r²SCAN+rVV10 predicts that orthorhombic Hf2NbIrO8 [Cmm2] has an E<sub>form</sub> of -2.87 eV/atom. r2SCAN meta-GGA predicts that AgBaBiSr [F-43m, no. 216] (under 4 GPa) (remark: doubtful: the gap is so narrow that the bands may be crossed or inverted) has a computed minimum direct band gap of 0.672 eV. rVV10 predicts that Mo<sub>2</sub>SSe<sub>2</sub>Te [R3m, no. 160] (+2.4% isotropic strain within the (0001) plane) has a strain energy E<sub>s</sub> of 13.99 meV/atom and an avg. in-plane stress (+ = tension) of 4.171 GPa. optB88-vdW predicts that S<sub>5</sub>SeSn<sub>3</sub> [R3, no. 146] has a compression modulus of 35 GPa. HSE06 hybrid DFT gives CdHgTe<sub>4</sub>Zn<sub>2</sub> [I-4, no. 82] a computed electronic band gap of 1.36 eV. r2SCAN meta-GGA gives Lu<sub>2</sub>NaNbO<sub>6</sub> [R3, no. 146] an E<sub>form</sub> of -3.27 eV/atom. r2SCAN meta-GGA predicts that MoPt<sub>2</sub>Ta<sub>4</sub>W [Amm2, no. 38] has a ρ<sub>calc</sub> of 17.26 g/cm^3, an average nearest-neighbor distance of 2.747 Å, a unit cell dimension a of 3.282 Å, a b-axis lattice constant of 6.186 Å, a cell length c of 13.21 Å and a mean bond length between the Pt site and its 8 nearest neighbours of 2.799 Å. HSE06 hybrid DFT gives MgS<sub>5</sub>Zn<sub>4</sub> [R3m, no. 160] a computed minimum direct band gap of 3.453 eV and a direction-averaged hole mass m<sub>h</sub> (harmonic mean) of 0.489 m₀. HSE06 hybrid DFT predicts that AgLuS<sub>2</sub> [C2, no. 5] has a computed minimum direct band gap of 3.365 eV. LAK gives AuInSc [F-43m, no. 216] a volume per atom of 24.1 A^3/atom. DFT (PBEsol) gives TiVW [I4mm, no. 107] a Debye temperature derived from elastic moduli of 273.9 K. DFT (PBEsol) gives MgCd3S2Se2 [R3m] (at 1.5 GPa) (remark: without LO-TO splitting) an ω<sub>max</sub>(Γ) of 320 cm⁻¹. AFQMC gives AsCsH<sub>2</sub> [C2, no. 5] a cohesive energy of 2.431 eV/atom. PET-MAD-S 1.6 (machine-learned potential) gives AuW [Cmme, no. 67] a minimum optical phonon frequency ω<sub>min</sub> at the Γ point (imaginary modes negative) of -31.04 cm⁻¹. HSE06 hybrid DFT gives Sn2F3Br [Cmcm] a computed electronic band gap of 3.32 eV. DFT (PBEsol) predicts that InGaAl4P2As4 [Cm] has a volume per atom of 22.7 A^3/atom. CAM-B3LYP predicts that AgSe<sub>2</sub>Y [P3m1, no. 156] (constrained to the YAgS<sub>2</sub> lattice) has a computed electronic band gap of 5.01 eV. PET-OMat-S (machine-learned potential) predicts that K3InBr4 [I4/mmm] has a Hill-averaged shear modulus G<sub>H</sub> of 7.31 GPa, an isotropic Young's modulus in the Voigt–Reuss–Hill (VRH) scheme of 18.76 GPa, an elastic modulus C<sub>11</sub> of 31.95 GPa, an elastic modulus C<sub>12</sub> of 5.74 GPa, an elastic modulus C<sub>13</sub> of 5.75 GPa and an elastic modulus C<sub>33</sub> of 31.87 GPa. PET-MAD-S 1.6 (machine-learned potential) gives In3Al2Sb2As3 [R3m] (+2% uniaxial strain along [1-100], other dimensions held) a minimum optical phonon frequency ω<sub>min</sub> at the Γ point (imaginary modes negative) of 30.65 cm⁻¹. HSE06 hybrid DFT gives MoTa<sub>2</sub>V<sub>2</sub>W [P4mm, no. 99] an E<sub>form</sub> of -0.09 eV/atom. r2SCAN meta-GGA gives Nb3Au2 [I4/mmm] (-1.5% uniaxial strain along [100]) a minimum optical phonon frequency ω<sub>min</sub> at the Γ point (imaginary modes negative) of 89.17 cm⁻¹. PET-OMAD-S (machine-learned potential) predicts that HfN<sub>4</sub>NbTi<sub>2</sub> [Cmmm, no. 65] has a minimum optical phonon frequency ω<sub>min</sub> at the Γ point (imaginary modes negative) of -131.0 cm⁻¹. r²SCAN+D3(BJ) gives YOI [R-3m] a max. Γ phonon freq. (computed cell) of 510.0 cm⁻¹. r²SCAN+D3(BJ)+SOC predicts that InAl2GaP2Sb2 [Pm] has a direction-averaged hole mass m<sub>h</sub> (harmonic mean) of 0.234 m₀.